Simulation summary

- bare RuAl(110), surface Ru atom (bonded to 6 Al and 4 Ru, and to 3 C of the adsorbate; 0.4 Å above the adsorbate-free surface's top heavy atom) beside intact adsorbed (2,4-dimethylpentadienyl)(ethylcyclopentadienyl)ruthenium, coverage 1.00 per nm²: PBEsol ΔSCF on r2SCAN+rVV10 geometries (remark: its lab check passed, but had no case like this; partly dissociated, with a bond stretched by over 18%) ΔBE(Ru 3d5/2) vs. the substrate peak 0.71 eV
- fluorinated monoclinic HfO2(001), with 7.6 bridging F per nm², Ru atom (bonded to 10 C) of intact adsorbed Ru(EtCp)2, coverage 0.95 per nm²: PBEsol ΔSCF on r2SCAN+rVV10 geometries (remark: not checked against measurements; one of several forms of this termination; the surface is metastable, as it has a lower form; less sure for a transition metal in a compound) core-level Ru 3d5/2 binding-energy shift (relative to Ru bonded to 10 C in gaseous Ru(EtCp)2) -0.01 eV
- bare Al(111) slab, Ru atom (bonded to 4 O) of intact adsorbed RuO4, coverage 0.91 per nm²: r2SCAN ΔSCF on r2SCAN+rVV10 geometries (remark: not checked against measurements; at best metastable, as a reacted form is lower; less sure for a transition metal in a compound) XPS chemical shift of Ru 3d5/2 vs. Ru bonded to 4 O in RuO4(g) (adsorbate-free surface work function added) -9.59 eV, initial-state Ru 3d5/2 binding energy shift (vs. Ru bound to 4 O in gaseous RuO4, work function of the adsorbate-free surface added) -5.38 eV, final-state (FS) term of the Ru 3d5/2 CLS (ref. Ru bound to 4 O in RuO4 gas, adsorbate-free surface WF added) -4.21 eV